Simulation summary

With LAK ΔSCF on r2SCAN geometries, we obtain for a Ga atom (with a share of the trapped electrons; neighbours O at 1.88, 1.91 and 1.96 Å; nearest metal Zn at 2.36 Å; 3.47 Å from the defect) at interstitial H (charge -1; as a hydroxyl; nearest metals Zn at 2.2 Å, Ga at 2.6 Å, Ga at 2.7 Å, Ga at 2.8 Å and Ga at 2.9 Å) in a-Ga-Zn-O (cation ratio Ga:Zn = 5:1) (remark: not checked against measurements; a learned potential made the glass; metals trap two of the electrons; includes a lasting rearrangement of the glass; without the cell's charged background, about 0.2 eV higher per unit of positive charge) a core-electron binding energy shift ΔCEBE of Ga 2p from the Ga mean in the defect-free film of -0.59 eV. With LAK ΔSCF on r2SCAN geometries, we obtain for a Ga atom (with a share of the trapped electrons; neighbours O at 1.79, 1.99 and 2.15 Å; nearest metal In at 2.63 Å; 1.9 Å from the defect) at an O vacancy holding one H (charge -1; as H on metal; the missing O was bonded to 1 In and 2 Ga; nearest metals In at 1.7 Å, Ga at 1.9 Å, Ga at 1.9 Å, Ga at 3.2 Å and Ga at 3.6 Å) in amorphous In-Ga-Zn oxide (In:Ga:Zn = 1:4:1) (remark: not checked against measurements; a learned potential made the glass; metals trap two of the electrons, and in HSE06 such forms are almost never as stable as charge +1; without the cell's charged background, about 0.2 eV higher per unit of positive charge) a core-electron binding energy shift ΔCEBE of Ga 2p from the Ga mean in the defect-free film of -0.60 eV. With HSE06 ΔSCF, we obtain for a Ga atom (bonded to 3 O at 1.80 to 1.82 Å and 1 S at 2.25 Å; bonded to the added S; 1.0 Å into the amorphous InGaZnO4 from the interface) at an O vacancy with added S (charge 0; 1.6 Å into the amorphous InGaZnO4 from the interface) in a stack of amorphous InGaZnO₄ capped with amorphous Al₂O₃ (remark: atoms' shifts narrowly missed their lab check; one small model of the interface) a Ga 2p core-level shift (CLS) referenced to the same atom in the defect-free cell of 0.41 eV. With HSE06 ΔSCF, we obtain for a Ga atom (bonded to 1 O at 1.84 Å, 1 F at 1.87 Å and 2 As at 2.45 to 2.54 Å; bonded to the added F; 0.6 Å into the In0.5Ga0.5As from the interface) at a Ga dangling bond (backed by two As and one O) with added F (charge 0; at the interface) in a stack of Al2O3 on cation-terminated In0.5Ga0.5As(001) (remark: atoms' shifts narrowly missed their lab check; one small model of the interface; the alloy is an ordered stand-in) a Ga 2p BE shift (reference: mean line position inside defect-free In₀.₅Ga₀.₅As) of 0.06 eV. Calculations on the nearest metal to an H on metal at an O vacancy holding one H (charge -1; with two electrons trapped on metals) in a-Ga-Zn-O (cation ratio Ga:Zn = 2:1) with LAK ΔSCF on r2SCAN geometries (remark: not checked against measurements; a learned potential made the glass; without the cell's charged background, about 0.2 eV higher per unit of positive charge; some sites may ionize in a larger cell; some sites include a lasting rearrangement of the glass) yield a ΔEB(Ga 2p) relative to the Ga average in the defect-free film (mean of 20 sites where the atom is Ga) of -0.19 eV, a lower end of the range of Ga 2p binding-energy shifts ΔEb at 20 Ga sites (zero at the Ga mean of the film without defects) of -0.81 eV, a Ga 2p binding energy minus its mean over Ga atoms in the defect-free film, highest of 20 sites where the atom in question is Ga of 0.53 eV, a ΔBE(Ga 2p) vs. the defect-free film's Ga mean, avg. of the 11 sites bonded to 3 O + 1 H of -0.17 eV and a ΔBE(Ga 2p) vs. the defect-free film's Ga mean, avg. of the 9 sites bonded to 4 O + 1 H of -0.21 eV. With r2SCAN ΔSCF, we obtain for Si_Ga-Va_P in GaP (charge 0, atom: Ga with 3 P at 2.40 to 2.55 Å and 1 Ga at 2.77 Å, 1.9 Å from the defect) (remark: such values missed their lab check, which had only other elements; one k-point can split like atoms by about 0.3 eV) a change in gallium 2p binding energy from its perfect-crystal value of -0.33 eV, an initial-state contribution to the Ga 2p core-level shift relative to the perfect crystal of -0.18 eV and a final-state term of the Ga 2p CLS (referenced to the defect-free bulk) of -0.15 eV. Calculations on a Ga atom (with a share of the trapped electrons; neighbours O at 1.90, 1.92 and 2.12 Å; nearest metal Zn at 2.34 Å; 1.74 Å from the defect) at an O vacancy (charge 0; the missing O was bonded to 1 In, 1 Ga and 2 Zn; nearest metals Ga at 1.7 Å, Zn at 2.0 Å, In at 2.4 Å, Zn at 2.5 Å and Ga at 3.2 Å) in amorphous multicomponent oxide with In, Ga and Zn cations in a mole ratio of 3:2:1 with LAK ΔSCF on r2SCAN geometries (remark: not checked against measurements; a learned potential made the glass) yield a core-electron binding energy shift ΔCEBE of Ga 2p from the Ga mean in the defect-free film of -0.58 eV. With PBEsol ΔSCF on HSE06 geometries, we obtain for a Ga atom (bonded to 5 O at 1.85 to 2.29 Å; bonded to the added O; 1.4 Å into the amorphous InGa3Zn2O8 from the interface) at interstitial O (charge -2; 0.8 Å into the amorphous InGa3Zn2O8 from the interface) in a stack of amorphous InGa₃Zn₂O₈ capped with amorphous Al₂O₃ (remark: atoms' shifts narrowly missed their lab check; one small model of the interface; includes a wider rearrangement of the stack; atoms move off their sites) a Ga 2p core-level shift (CLS) referenced to the same atom in the defect-free cell of -0.77 eV, an initial-state part of the defect-induced Ga 2p BE shift (same atom, with vs. without the defect) of -0.71 eV and a final-state component of the Ga 2p CLS vs. the same atom in the defect-free cell of -0.06 eV. With LAK ΔSCF on r2SCAN geometries, we obtain for a Ga atom (with a share of the trapped electrons; neighbours O at 1.94, 1.94 and 2.08 Å; nearest metal Ga at 2.37 Å; 0.96 Å from the defect) at an O vacancy (charge 0; the missing O was bonded to 2 Ga and 1 Zn; nearest metals Ga at 1.0 Å, Ga at 2.0 Å, Zn at 2.4 Å, Zn at 3.1 Å and Zn at 3.6 Å) in amorphous multicomponent oxide with In, Ga and Zn cations in a mole ratio of 1:3:6 (remark: not checked against measurements; a learned potential made the glass) a core-electron binding energy shift ΔCEBE of Ga 2p from the Ga mean in the defect-free film of 0.11 eV. Calculations on a Ga atom (neighbours O at 1.75, 1.79 and 1.83 Å; nearest metal Zn at 2.59 Å; 2.38 Å from the defect) at an O vacancy (charge +2; the missing O was bonded to 2 In and 1 Ga; nearest metals Ga at 2.4 Å, In at 2.4 Å, In at 2.4 Å, Zn at 3.0 Å and In at 3.6 Å) in amorphous multicomponent oxide with In, Ga and Zn cations in a mole ratio of 1:2:1 with r2SCAN ΔSCF (remark: not checked against measurements; a learned potential made the glass; without the cell's charged background, about 0.2 eV higher per unit of positive charge) yield a core-electron binding energy shift ΔCEBE of Ga 2p from the Ga mean in the defect-free film of 1.12 eV. With r2SCAN ΔSCF, we obtain for a Ga atom (with a share of the trapped electrons; neighbours O at 1.86, 1.88 and 2.03 Å; nearest metal Ga at 2.48 Å; 1.64 Å from the defect) at an O vacancy holding one H (charge -1; as H on metal; the missing O was bonded to 1 In, 2 Ga and 1 Zn; nearest metals Ga at 1.6 Å, Ga at 1.6 Å, Zn at 2.1 Å, In at 2.1 Å and In at 3.7 Å) in amorphous multicomponent oxide with In, Ga and Zn cations in a mole ratio of 2:1:1 (remark: not checked against measurements; a learned potential made the glass; it may ionize in a larger cell; metals trap two of the electrons, and in HSE06 such forms are almost never as stable as charge +1; without the cell's charged background, about 0.2 eV higher per unit of positive charge) a core-electron binding energy shift ΔCEBE of Ga 2p from the Ga mean in the defect-free film of -0.35 eV. Calculations on Va_Ga-Hᵢ in GaSb (charge -2, atom: Ga with 4 Sb at 2.63 to 2.69 Å, 4.2 Å from the defect) with PBEsol ΔSCF on r2SCAN geometries (remark: such values missed their lab check, which had only other elements; one k-point can split like atoms by about 0.3 eV) yield a change in gallium 2p binding energy from its perfect-crystal value of -0.48 eV.